[r2SCAN+rVV10] initially bare NiAl(110), after adsorbing 8.7 N per nm², 0.92 nm² cell (remark: a rebuilt layer, which a real surface needn't reach; from a provisional projection): mean N-Al ICOHP for added N bonded to 3 Al = -6.42 eV, average covalent bond order ICOBI between N and Al for newly added N bonded to 3 Al = 0.78
[r2SCAN] amorphous Ga-Zn oxide (Ga:Zn = 5:1), Ga atom (bonded to 4 O; to 5 O without the defect; 2.86 Å from the defect) at interstitial H (charge +1; as a hydroxyl; nearest metals Ga at 2.4 Å, Ga at 2.4 Å, Ga at 2.4 Å, Ga at 2.5 Å and Ga at 2.9 Å) (remark: such values missed their lab check; a learned potential made the glass): nuclear quadrupole coupling constant C_Q of ⁷¹Ga = -7.1 MHz, electric-field-gradient (EFG) asymmetry η = 0.46
[rev-vdW-DF2] S in place of one Ti atom in the top plane of the Si/Ti-terminated C54-TiSi2(131) surface, axes a < b < c, S relaxes off the site (remark: metastable, as the impurity lies lower away from the site): height of S relative to the top atomic plane of the clean surface = 0.99 angstrom, S displacement from the ideal lattice site = 1.71 angstrom, d_min(S–Si) = 2.15 angstrom, d_min(S–Ti) = 2.43 angstrom, Bader net atomic charge Q(S) = -1.01 e, maximal displacement magnitude among host atoms = 0.31 angstrom
[r2SCAN] wurtzite GaN with Mg on 16.7% of the cation sites and Ti on 16.7% of the cation sites, (0001) film at +2% biaxial strain, one quasi-random Ga32Mg8Ti8N48 cell, single domain (remark: not checked against measurements): C11 = 276 GPa, C12 = 107 GPa, C13 = 100 GPa, C33 = 246 GPa, C44 = 87 GPa
[RPBE] single S adatom on the Os(0001) surface (remark: not checked against measurements): adsorption energy relative to the free atom (negative = bound) = -5.275 eV
[HSE06] substitutional Ni–S vacancy complex, with Ni at the W site, in freestanding monolayer 2H-WS2 (remark: a hybrid suits the metal reservoir poorly; a lower bound, as the guest's own compounds aren't counted; not checked against measurements): neutral defect formation energy (W-rich, Ni from fcc Ni) = 4.57 eV, neutral defect formation energy (S-rich, Ni from fcc Ni) = 3.20 eV
[optB88-vdW//rev-vdW-DF2] loss of one H atom from adsorbed Si2H6 to the Rh(111) surface, leaving SiH3SiH2* and H*, at a fluorine precoverage of 11.9 atoms per nm², slab area 1.01 × 10⁻¹⁴ cm² per cell (remark: the same calculation in rev-vdW-DF2 missed its lab check on clean surfaces' barriers; an adsorbed state may be short-lived; it may split as it lands; the saddle has no imaginary mode on a rigid slab; a reactant or product has no intact minimum): activation barrier relative to the adsorbed reactant = 0.15 eV
[r2SCAN with semicore states] a-InGaZnO (In:Ga:Zn = 1:1:4), In atom (bonded to 6 O at 2.10 to 2.46 Å), defect-free, melt-quenched sample 5 (remark: such values missed their lab check, which had only other elements; a learned potential made the glass): indium-115 quadrupolar coupling C_Q = 222 MHz